Computed values

1. Al$_2$Te$_3$ (Imm2): r²SCAN harmonic mean of the directional hole effective masses 0.707 m0
2. Pb$_2$ZnS$_2$Se (Cmc2$_1$): LDA harmonic mean of the directional hole effective masses 0.753 m0
3. LaSc$_3$O$_6$ (R$\bar{3}$): r²SCAN harmonic mean of the directional hole effective masses 2.148 m0, median energy of optical excitations 8.284 eV
4. Y2InGaAl3P7 (Cm): r²SCAN harmonic mean of the directional hole effective masses 0.976 m0